Q: What does MACE-MPA-0 (machine-learned potential) give for Cs₃K₂RbS₆ (Imm2, no. 44) (remark: doubtful: it relaxed to a cell whose proportions differ from the given one's by over 8%)?
A: The atomic volume is 40 Å³/atom.

Task: estimate the AM05 result for a substitutional Sn impurity at the Al site in Al₄NiZn (Fddd, no. 70) (site fraction 1/16).
Answer: density of states within about 0.4 eV of the Fermi energy 0.290 states/eV per atom

Q: What does HISS give for HgZn4Se2Te3 (R3m)?
A: The computed bandgap is 0.9 eV.

Q: What does DFT-HSE06 give for a substitutional Bi impurity at the P site in PSn₃Zr₅ (P6₃/mcm, no. 193) (site fraction 1/4)?
A: The density of states within about 0.4 eV of the Fermi energy is 0.391 states/eV per atom.